Computed values

When Ca3Zn3Cd in Imm2 is calculated with r²SCAN, the theoretical E_gap is 0.0 eV.
When orthorhombic NaCoCaBaN in Imma, no. 74 is calculated with PBEsol, the polycrystalline transverse sound velocity is 2.539 km s⁻¹ and the elastic Debye temperature θD is 302.6 K.
We ran PBEsol on a mercury-on-gallium substitution (Hg_Ga) in rhombohedral GaAl3Sb3As in R3m, no. 160 (1 in 4) (remark: doubtful) and found that its substitutional energy is 0.9 eV.
We ran HSE06 on trigonal Co2TaP2 in P-3m1, no. 164 and found that its average DOS within approximately ±0.4 eV of the Fermi level is 0.351 states/eV per atom.
When hexagonal CaHSBr (11-20) in P6_3mc, no. 186 (8.7 Å film) is calculated with PET-OMAD-S (machine-learned potential), the surface energy σ is 0.3 J/m².
When ZrInTe in P4/nmm is calculated with PBEsol, the average DOS within approximately ±0.4 eV of the Fermi level is 0.540 states/eV per atom.
We ran PBEsol on a copper-on-cobalt substitution (Cu_Co) in tetragonal Pt4Co in I4/mmm, no. 139 (1 in 5) and found that its average DOS within approximately ±0.4 eV of the Fermi level is 1.254 states/eV per atom, its spin polarisation in the vicinity of the Fermi level is -14.91 %, its total spin moment ms of the cell is 12.25 μ_B and its largest local magnetic moment (spin contribution) is 1.986 μ_B.
We ran r2SCAN+SOC on a neutral palladium-on-platinum antisite defect (Pd_Pt) in cubic PdPtSc2 in Fm-3m, no. 225 (32-atom cell) and found that its average DOS within approximately ±0.4 eV of the Fermi level is 0.603 states/eV per atom.
We ran r²SCAN on rhombohedral Sn3Au3In in R-3, no. 148 and found that its formation energy from the elements is -0.1 eV atom⁻¹.
When a gallium-on-silicon substitution (Ga_Si) in wurtz-stannite FeCu2SiS4 (1 in 4) is calculated with HSE06, the theoretical maximum gap around the Fermi energy is 1.825 eV, the theoretical ε(lowest unoccupied) − ε(highest occupied) is 0.000 eV, the total spin moment ms of the cell is 15 μ_B and the largest local magnetic moment (spin contribution) is 3.495 μ_B.
When HfCuGe2 in P4/nmm is calculated with LDA (remark: doubtful: it includes the strain energy of another functional's geometry), the formation energy from the elements is -0.5 eV atom⁻¹.
When tetragonal GaAgMg2Se4 in I-42m, no. 121 is calculated with HISS, the theoretical E_gap is 2.9 eV.